Simulation summary

We ran HSE06 on MgSb2 in Immm and found that its volume is 25.8 Å³ per atom.
We ran PBEsol on Cu2ZnSiSSe3 in Cm and found that its volume is 19.9 Å³ per atom.
We ran PBEsol on ordered CaCd0.5Zn0.5Se2 in Amm2, no. 38 and found that its formation energy is -1.11 eV per atom.
When AlLa2Y in P4mm, no. 99 is calculated with PBEsol, the elastic Debye temperature is 212.8 K.